Calculations on GeSiC2 (P3m1) with PET-OMat-S+D3(BJ) (machine-learned potential) yield a volume of 11.1 Å³ per atom.

Calculations on Eu2Ga6Ni9Y (P6/mmm) with PBE+U yield a volume of 15.6 Å³ per atom.